First-principles data

Within PBE+D3(BJ), MoS8Ta2W (space group P3m1) (at 2 GPa) is found to have a mean density of states in a window of roughly ±0.4 eV centred on E_F of 0.316 states/eV per atom.

IrSiTi (space group Pnma) (+2.4% uniaxial strain along [010]) was studied in PBEsol, where its mean density of states in a window of roughly ±0.4 eV centred on E_F equals 0.649 states/eV per atom, its strain energy equals 5.886 meV atom⁻¹ and its uniaxial normal stress (compression negative) equals 5.642 GPa.